Crystal; Symmetry; Theory; Fully spin-polarised energy range at the top of the valence band [eV]; Fully spin-polarised energy range at the bottom of the conduction band [eV]
C₁₀H₁₀Br₂Cl₄CuN₂; C2/c, No. 15; r2SCAN+rVV10; 0.07; 1.65
CaMn(SeO₄)₂; R3̄, No. 148; r2SCAN+U; 1.48; 0.24
MnTiO₄; I4̄m2, No. 119; r2SCAN+U; 0.12; 1.74
EuNi₂V₂O₈; R3̄, No. 148; r2SCAN+U; 2.93; 0.07
RbKCrS₃; C2/c, No. 15; r2SCAN+rVV10; 0.09; 1.37
C₂₂H₃₀CuN₄O₁₄S₂; P1̄, No. 2; r2SCAN+rVV10; 0.35; 0.90
C4H16Br3CeO4; P-1; r2SCAN+rVV10; 2.03; 0.88
CrVO3; P1; r2SCAN+U; 0.16; 0.29
CaLa2VO6; P21/c; r2SCAN+U; 1.54; 0.67
CsRb₂Mo₃F₁₂; R3̄m, No. 166; r2SCAN+U; 2.72; 0.28
Li₂TlCoO₄; I4̄2m, No. 121; r2SCAN+U; 0.42; 0.42
C₆H₈CuN₁₀O₂; P2₁/c, No. 14; r2SCAN+rVV10; 0.20; 2.05